Simulation summary

We ran r²SCAN on trigonal Cd3ZnS3Te (space group No. 156) (uniaxial strain ∥ [11-20]: +1%) and found that its energy relative to the unstrained cell is 0.317 meV/atom and its uniaxial stress, positive in tension is 0.479 GPa.
When monoclinic CuNbO3 (space group No. 12) (uniaxial strain ∥ [001]: +1.5%) is calculated with PET-MAD-S 1.6 (machine-learned potential), the energy relative to the unstrained cell is 0.712 meV/atom and the uniaxial stress, positive in tension is 1.083 GPa.
When rocksalt NiO (+0.8% equibiaxial strain in (001)) is calculated with SevenNet-0 (machine-learned potential) (remark: not the ground state), the energy relative to the unstrained cell is 1.006 meV/atom and the mean in-plane stress, positive in tension is 2.134 GPa.
We ran MACE-MPA-0 (machine-learned potential) on trigonal Ni3Zn2Sn (space group No. 164) (strained +3.6% in shear between [11-20] and [0001]) and found that its energy relative to the unstrained cell is 1.607 meV/atom and its shear stress is 1.076 GPa.
When C8H9NSe (space group P-1) (+1.5% biaxial strain in the (001) plane) is calculated with PET-OMat-S+D3(BJ) (machine-learned potential), the energy relative to the unstrained cell is 0.111 meV/atom and the mean in-plane stress, positive in tension is 0.114 GPa.
We ran r²SCAN on Sc2Al3BN6 (space group R3) (+1% biaxial strain in the (0001) plane) and found that its energy relative to the unstrained cell is 1.867 meV/atom and its mean in-plane stress, positive in tension is 3.014 GPa.
We ran GGA-PBEsol on chalcopyrite ZnGeP2 (space group I-42d) (+2% uniaxial strain along [110]) and found that its energy relative to the unstrained cell is 3.021 meV/atom and its uniaxial stress, positive in tension is 2.508 GPa.
When rhombohedral Zr2Ti2Ru3N7 (space group No. 160) (-1% equibiaxial strain in (0001)) is calculated with PET-MAD-S 1.6 (machine-learned potential), the energy relative to the unstrained cell is 3.220 meV/atom and the mean in-plane stress, positive in tension is -5.184 GPa.
We ran CHGNet 0.3.0 (machine-learned potential) on chalcopyrite CuGaS2 (space group No. 122) (uniaxial strain ∥ [110]: -2%) and found that its energy relative to the unstrained cell is 0.813 meV/atom and its uniaxial stress, positive in tension is -0.570 GPa.
When Ba4BiO6 (space group R-3c) (-2.4% biaxial strain in the (10-10) plane) is calculated with MACE-MPA-0 (machine-learned potential), the energy relative to the unstrained cell is 9.375 meV/atom and the mean in-plane stress, positive in tension is -3.283 GPa.
When rhombohedral Sb2Se2Te (space group No. 166) (uniaxial strain ∥ [11-20]: +2%) is calculated with rVV10, the energy relative to the unstrained cell is 1.938 meV/atom and the uniaxial stress, positive in tension is 1.026 GPa.
When triclinic ZrS2I2 (space group No. 2) (ε_biax = +1.5% in the (001) plane, all other strains zero) is calculated with SevenNet-0+D3(BJ) (machine-learned potential), the energy relative to the unstrained cell is 2.459 meV/atom and the mean in-plane stress, positive in tension is 0.867 GPa.
When triclinic BiNbO4 (space group No. 2) (ε_biax = +1% in the (010) plane, all other strains zero) is calculated with GGA-PBEsol, the energy relative to the unstrained cell is 1.659 meV/atom and the mean in-plane stress, positive in tension is 2.168 GPa.
We ran PET-OMAD-S (machine-learned potential) on monoclinic AuSi4Sb2 (space group No. 12) (+1% equibiaxial strain in (001)) and found that its energy relative to the unstrained cell is 1.768 meV/atom and its mean in-plane stress, positive in tension is 1.343 GPa.
We ran MACE-MPA-0 (machine-learned potential) on orthorhombic Zr2MnCu (space group No. 71) (-1.5% equibiaxial strain in (001)) and found that its energy relative to the unstrained cell is 4.116 meV/atom and its mean in-plane stress, positive in tension is -2.596 GPa.
We ran r²SCAN on Pb2Ti4O9F2 (space group C2/m) (+2% biaxial strain in the (010) plane, other dimensions held) and found that its energy relative to the unstrained cell is 7.055 meV/atom and its mean in-plane stress, positive in tension is 4.862 GPa.
We ran PET-MAD-S 1.6 (machine-learned potential) on orthorhombic ScGe2 (space group No. 63) (strained +2.25% in shear between [100] and [001]) and found that its energy relative to the unstrained cell is 2.138 meV/atom and its shear stress is 1.655 GPa.
We ran MACE-MPA-0 (machine-learned potential) on orthorhombic V2WO8 (space group No. 35) (+0.5% equibiaxial strain in (001)) and found that its energy relative to the unstrained cell is 0.737 meV/atom and its mean in-plane stress, positive in tension is 1.800 GPa.
When rhombohedral MoS2 (strained +2.25% in shear between [11-20] and [0001]) is calculated with r2SCAN+rVV10, the energy relative to the unstrained cell is 0.464 meV/atom and the shear stress is 0.355 GPa.
We ran r2SCAN+rVV10 on rhombohedral PbBi2S4 (space group No. 166) (-1% equibiaxial strain in (0001)) and found that its energy relative to the unstrained cell is 1.666 meV/atom and its mean in-plane stress, positive in tension is -1.000 GPa.
We ran MACE-MPA-0 (machine-learned potential) on trigonal Pr2O3 (space group No. 164) (-2.4% equibiaxial strain in (11-20)) and found that its energy relative to the unstrained cell is 9.312 meV/atom and its mean in-plane stress, positive in tension is -3.962 GPa.
We ran PET-OMat-S (machine-learned potential) on Ni5Cu7 (space group P3m1) (+2.4% biaxial strain in the (0001) plane) and found that its energy relative to the unstrained cell is 12.17 meV/atom and its mean in-plane stress, positive in tension is 6.855 GPa.
We ran PET-OMat-S (machine-learned potential) on tetragonal CeLi2In (space group No. 123) (strained +4.5% in shear between [001] and [100]) and found that its energy relative to the unstrained cell is 4.337 meV/atom and its shear stress is 1.360 GPa.
When orthorhombic V2WSi6 (space group No. 21) (uniaxial strain ∥ [001]: -2%) is calculated with MACE-MPA-0 (machine-learned potential), the energy relative to the unstrained cell is 7.089 meV/atom and the uniaxial stress, positive in tension is -8.962 GPa.
We ran rigid-ion Morse (force field) on cubic SnO2 (space group No. 227) (-3.6% uniaxial deformation along [110], cell otherwise fixed) and found that its energy relative to the unstrained cell is 12.11 meV/atom and its uniaxial stress, positive in tension is -7.348 GPa.
We ran LAK on orthorhombic Ag2GeSTe2 (space group No. 36) (uniaxial strain ∥ [100]: +1.6%) and found that its energy relative to the unstrained cell is 0.665 meV/atom and its uniaxial stress, positive in tension is 0.445 GPa.
We ran rev-vdW-DF2 on trigonal TiMoSe2Te2 (space group No. 156) (ε_biax = +2.4% in the (0001) plane, all other strains zero) and found that its energy relative to the unstrained cell is 10.60 meV/atom and its mean in-plane stress, positive in tension is 3.150 GPa.
When monoclinic PbSi6CGe6 (space group No. 8) (-1% equibiaxial strain in (001)) is calculated with PET-OMAD-S (machine-learned potential), the energy relative to the unstrained cell is 1.938 meV/atom and the mean in-plane stress, positive in tension is -1.541 GPa.
When cubic BaSrZrTiO6 (space group No. 216) (uniaxial strain ∥ [001]: +1.5%) is calculated with r²SCAN, the energy relative to the unstrained cell is 2.402 meV/atom and the uniaxial stress, positive in tension is 3.967 GPa.
We ran PET-MAD-S 1.6 (machine-learned potential) on tetragonal CsPbBr3 (space group No. 127) (-3% uniaxial deformation along [100], cell otherwise fixed) and found that its energy relative to the unstrained cell is 3.519 meV/atom and its uniaxial stress, positive in tension is -0.912 GPa.
When tetragonal Mg2SnSiN4 (space group No. 82) (ε_biax = -4.5% in the (001) plane, all other strains zero) is calculated with r²SCAN, the energy relative to the unstrained cell is 58.20 meV/atom and the mean in-plane stress, positive in tension is -18.71 GPa.
When monoclinic Pt2Sn3 (space group No. 11) (+3% equibiaxial strain in (010)) is calculated with CHGNet 0.3.0 (machine-learned potential), the energy relative to the unstrained cell is 2.654 meV/atom and the mean in-plane stress, positive in tension is 0.665 GPa.